Calculated properties

| crystal | symmetry | method | result |
|---|---|---|---|
| Ti2Sr5N6 | #2 | r2SCAN | Ti–N nearest-neighbor distance 1.86 Å; Sr–N nearest-neighbor distance 2.44 Å |
| Bi2Tl6Cs | #123 | r2SCAN+rVV10 | Bi–Bi nearest-neighbor distance 3.10 Å; Tl–Bi nearest-neighbor distance 3.25 Å; Tl–Tl nearest-neighbor distance 3.37 Å; Cs–Bi nearest-neighbor distance 4.06 Å |